DFT results

| Crystal | Space group | System | Method | Lowest optical phonon at the zone centre (negative if imaginary) [cm⁻¹] |
|---|---|---|---|---|
| In<sub>2</sub>SbBi | P4mm | at 6 GPa | PBE+D3(BJ) | 47.95 |
| rock-salt lead(II) selenide | - | +1.6% biaxial strain in the (001) plane | DFT (PBE) | -30.33 |
| Hf2GaAl | Cmmm | - | PET-OMAD-S (machine-learned potential) | 55.04 |
| YSc<sub>2</sub>N<sub>3</sub> | C2/m | - | PET-OMat-S (machine-learned potential) | 136.7 |